Al(N(CH3)2)2 adsorbed on Al/Cu-terminated θ-CuAl2(101) by r2SCAN+rVV10//rev-vdW-DF2 (remark: the same calculation in rev-vdW-DF2 missed its lab check) -> ΔE_f [Al(s), CH4(g), NH3(g), H2(g) reference] 2.00 eV
C [Fd-3m], Ti on C's site at the 30° Shockley partial, Burgers vector 1/6⟨112⟩, line along ⟨110⟩, glide plane (111), core structure: glide set, with its core atoms paired along the line, one defect per 10.1 Å of line by dielectric-dependent r2SCAN hybrid on r2SCAN geometries (remark: the same calculation in r2SCAN missed its lab check in Si) -> segregation energy to the dislocation for charge state 0, sign chosen so that positive means attraction 3.96 eV
pristine (010) facet of β-phase Ga2O3, F atom (bonded to Ga of the surface) of reacted WF6 (split into F5W (on Ga and O) and F (on Ga)), coverage 0.73 per nm² by HSE06 ΔSCF on r2SCAN+rVV10 geometries (remark: its lab check passed, but had no case like this; the surface is metastable, as it has a lower form; other products may be lower) -> F 1s binding energy (referenced to the vacuum level of the adsorbate-free surface, calibrated to one measured line) 689.05 eV
a 6-atom Ti cluster on Pt(111), unreacted with the surface by r2SCAN+rVV10 (remark: this method missed its lab check; a larger cell may hold a lower, longer shape; rests on an intact structure that is metastable against reacting with the surface; the heaped form may be barely stable, or a saddle) -> total energy difference, heaped or upright configuration minus flat-lying configuration 2.39 eV
baddeleyite (O2Zr), substitutional nitrogen on the oxygen site (NO), on the O site with 4 Zr neighbours at a mean 2.21 Å, net spin 1 μB at charge 0 and 0 μB at charge -1, in a metastable form at charge 0 by DFT-r2SCAN (remark: one charge is never the lowest (negative U); the host also self-traps holes; such energies were too low in their lab check) -> E_opt (vertical), hole photoionization to the valence band from charge 0 1.85 eV
the intermediate in the aqueous cleavage of the Si-Si bond of Si(OH)3-SiH2BH3⁻ (a cluster model of boron-doped silicon) by water, 3 further explicit waters, in pure water, associative path; at this point: adduct by ωB97M-V/SMD//B3LYP-D4 -> Si-Si Wiberg bond order (bond to the leaving group) 0.87, intrinsic atomic orbital (IAO) charge on the Si center 1.49 e, IAO partial charge of the leaving silicon atom 0.20 e
clean Cu(100), surface Cu atom (bonded to 8 Cu, and to O of the adsorbate; 0.1 Å above the adsorbate-free surface's top heavy atom; one of 3 alike) beside intact adsorbed MoO2Cl2, coverage 0.99 per nm² by r2SCAN+rVV10 (remark: at best metastable, as a reacted form is lower) -> lower end of the Cu–Cu bond-length range 2.49 Å, maximum Cu–Cu bond length 2.61 Å, Cu(surface)-O(adsorbate) bond distance 2.09 Å
Si(100)-2×1 with the dangling bond of every dimer atom saturated by one F, etch step (*Si)2SiF2 + Br2(g) → (*Si)SiBrF2 + *SiBr (Br2 breaking the Si-Si back bond; once the site has reacted with 1 F2), 1.18 nm² cell by r2SCAN+rVV10 (remark: its k-points omit Γ, so the gap may be too wide) -> energy of the highest occupied state of the initial slab, referenced to vacuum -6.76 eV, lowest unoccupied level of the slab relative to the vacuum level before reaction -5.31 eV
VCl4 + HN(CH3)2 → V(N(CH3)2)Cl3 + HCl (protonolysis, gas phase) by ωB97X-D3(BJ) -> entropy of the doublet transition state relative to the separated reactants at 298 K and 1 bar -156.5 J/(mol K), ΔZPVE from the separated reactants to the doublet TS -12.1 kJ/mol
amorphous ternary oxide containing indium and gallium in a mole ratio of 3 to 1, O atom (neighbours Ga at 1.89 Å (which has 4 O), Ga at 1.93 Å (4 O), In at 2.30 Å (6 O), In at 2.32 Å (5 O)), defect-free, quenched sample 6, 1 eV broadening, energy scale calibrated to ZnO's measured peak by LAK with a full core hole on r2SCAN geometries (remark: not checked against measurements; a learned potential made the glass) -> O K-edge σ_abs at peak 1 of 2 1.30 Mb, absolute height of the 2nd of 2 peaks in the oxygen K-edge absorption spectrum 0.28 Mb
polar orthorhombic HfO2 (space group 29) with cation-site In at 6.25% and compensating O vacancies on 1.56% of the O sublattice, (111) film at +2% biaxial strain, one quasi-random Hf30In2O63 cell, uniform polarization reversal with the polar and spacer layers swapping roles by r2SCAN+rVV10 (remark: this method missed its lab check; another path to the same state is lower; real films switch at far lower fields) -> intrinsic E_c from the steepest slope of the path (forward) 14.2 MV/cm, intrinsic E_c from the steepest slope of the path (backward) 15.2 MV/cm
cyclo[C(CH3)N(CH3)SiHN(CH3)]* + * → cyclo[C(CH3)N(CH3)SiN(CH3)]* + H* on Ni/Si-terminated NiSi(010), Miller indices referred to axes with b < a < c by RPBE//rev-vdW-DF2 -> activation barrier relative to the adsorbed reactant 0.80 eV